| Crystal | System | Theory | Remark | Partial charge of the reacting W atom at the transition state from Bader analysis [e] | Partial charge of the reacting N atom at the transition state from Bader analysis [e] | Partial charge of the reacting Mo atom at the transition state from Bader analysis [e] | Partial charge of the reacting Cl atom at the transition state from Bader analysis [e] |
|---|---|---|---|---|---|---|---|
| 0.50 ML O/W(110) in the (2×1) phase (3-fold hollow sites) | reaction [C6H6N]* + MoO2Cl2 → Cl* + [C6H6N]MoO2Cl at a full inhibitor layer of aniline (bound by aniline → C6H6N* + ½ H2; 3.5 per nm²), 1.70 nm² cell | r2SCAN+rVV10 | an unconfirmed saddle | 0.47 | -1.25 | 2.45 | -0.61 |